DFT results

Task: estimate the LDA result for gallium aluminum arsenide (Ga3AlAs4) [R3m] (+2% uniaxial strain along [1-100]).
Answer: computed lowest direct band-gap energy E_dir 0.386 eV
As measured, Ga0.75Al0.25As (alloy, F-43m) has a band gap of 1.81 eV (film, 300 K, direct, reflectivity).

Q: What does SevenNet-0+D3(BJ) (machine-learned potential) give for ZnSc2S2Se2 [Cmm2]?
A: The Hill-averaged shear modulus GH is 11.69 GPa, the Young's modulus (Voigt–Reuss–Hill average) is 31.79 GPa, the Poisson's ratio νH in the Hill approximation is 0.360, the aggregate compressional wave velocity VP is 3.915 km/s, the transverse sound velocity vt of the polycrystalline aggregate is 1.831 km/s and the Debye temperature ΘD from the average sound velocity is 208.0 K.

Task: estimate the MACE-MPA-0 (machine-learned potential) result for Ga5P4Sb [I-4].
Answer: atomic volume 22.4 Å³/atom

Q: What does PBE give for PtNi5 [Pmmm]?
A: The mean density of states in a window of roughly ±0.2 eV centred on EF is 1.638 states/eV per atom, the spin polarization near the Fermi level is -75.36 % and the maximum atom-resolved spin moment is 0.689 μ_B.